DFT results

Formula & System & Functional & d$_{NN}$(N–Zn) at q = +1 [Å] & off-center displacement of N (charge state +1) [Å] & d$_{NN}$(N–Zn) at q = 0 [Å] & off-center displacement of N (charge state 0) [Å] & d$_{NN}$(N–Zn) at q = -1 [Å] & off-center displacement of N (charge state -1) [Å] \\
\hline
ZnO & nitrogen substitutional on oxygen & DD-RSH-CAM & 2.01 & 0.13 & 1.99 & 0.06 & 1.92 & 0.00 \\